Computed values

Calculations on Sn substituting for one Si atom at a depth of 0.4 Å in Si-terminated TaSi2(10-12) with rev-vdW-DF2 (remark: this method missed its lab check on pure metals) yield an energy to substitute tin for silicon, with solid α-tin and solid silicon as reservoirs of -0.26 eV and a segregation energy relative to the equivalent site 4.2 Å below the surface (negative if this site is favored) of -1.92 eV. Calculations on the nitrogen-germanium pair (N_O–Ge_Si) in α-quartz SiO2 (P3_221) (charge 0, spin 1/2, about C1 symmetry, nucleus: O with 1 Si at 1.62 Å and 1 Ge at 1.73 Å, 2.85 Å from the atom with the most spin) with hybrid DFT (HSE06) yield an oxygen-17 hyperfine interaction tensor eigenvalue closest to zero of 1.06 MHz, a ¹⁷O A-tensor eigenvalue of intermediate magnitude of 1.34 MHz, a ¹⁷O A-tensor eigenvalue of largest magnitude of -5.84 MHz and a core correction A1c to the ¹⁷O Fermi-contact hyperfine coupling of 1.53 MHz.